YSc₂Pt (space group Cmcm, No. 63) / DFT (r2SCAN) / unscreened plasma energy of free electrons 1.98 eV / least unscreened plasma energy over polarisations 1.83 eV / lowest plasmon 12.11 eV / plasmonic quality −ε1/ε2 at 633 nm 0.02 / sunlight absorbed by an opaque piece 48 % / daylight through a 10 nm film 33 %
HoPd₂Ge (space group Pnma, No. 62) / DFT (r2SCAN) / unscreened plasma energy of free electrons 2.40 eV / least unscreened plasma energy over polarisations 2.01 eV / lowest plasmon 13.48 eV / sunlight absorbed by an opaque piece 46 % / daylight through a 10 nm film 23 % / width of hyperbolic range 0.00 eV